Computed values

Formula	System	Theory	Remark	Result
gaseous HfCl3(OEt)	name: trichloro(ethoxo)hafnium	B2GP-PLYP-D3(BJ)//ωB97X-D3(BJ)	not checked against measurements	vertical ionization energy 11.28 eV; AIE 10.48 eV; adiabatic electron affinity 0.52 eV; VDE of the anion 1.92 eV
complexation reaction [SbF<sub>3</sub>(H<sub>2</sub>O)<sub>2</sub>] + F⁻ ⇌ [SbF<sub>4</sub>(H<sub>2</sub>O)]⁻ + H<sub>2</sub>O in aqueous solution	-	r2SCAN-D4/SMD//B3LYP-D4 with no outer waters	the same calculation in ωB97M-V/SMD missed its lab check; the method's mean absolute error on like measurements is 8.8 log units	log10 K<sub>assoc</sub> at T = 25 °C 14.5